First-principles data

With r2SCAN+rVV10, we obtain for monoclinic Ag2 As2 Cs3 K1 [Pm] a conduction-band effective mass of 0.45 m0.
With r²SCAN, we obtain for orthorhombic Cu1 Fr1 O2 [Cmcm] a conduction-band effective mass of 2.20 m0.
Calculations on monoclinic Ag2 Bi2 S6 U1 [C2/m] with r2SCAN+rVV10 yield a conduction-band effective mass of 2.40 m0.
Calculations on Fe2O(CO3)2 [C2/c] with r2SCAN+U+rVV10 yield a conduction-band effective mass of 19.00 m0.
Calculations on monoclinic Br1 I3 Pa1 [C2/m] with r2SCAN+rVV10 yield a conduction-band effective mass of 11.00 m0.
With r2SCAN+rVV10, we obtain for monoclinic Ag1 Cl5 Li1 Y1 [C2/c] a conduction-band effective mass of 1.10 m0.
With r2SCAN+rVV10, we obtain for monoclinic C8H5ClO3 [P21/c] a conduction-band effective mass of 12.00 m0.
Calculations on trigonal Br8 Cs3 Hg2 Tl1 [P-3m1] with r2SCAN+rVV10 yield a conduction-band effective mass of 0.52 m0.
With r2SCAN+rVV10, we obtain for orthorhombic Ba2 Ho1 In1 Se5 [Cmc21] a conduction-band effective mass of 0.27 m0.
Calculations on orthorhombic H5 La1 Mg1 [Cmcm] with r²SCAN yield a conduction-band effective mass of 0.55 m0.
Calculations on orthorhombic N3 Pa1 Th1 [Pnma] with r²SCAN yield a conduction-band effective mass of 6.60 m0.
With r2SCAN+rVV10, we obtain for monoclinic F1 O4 Sb3 [Cc] a conduction-band effective mass of 1.50 m0.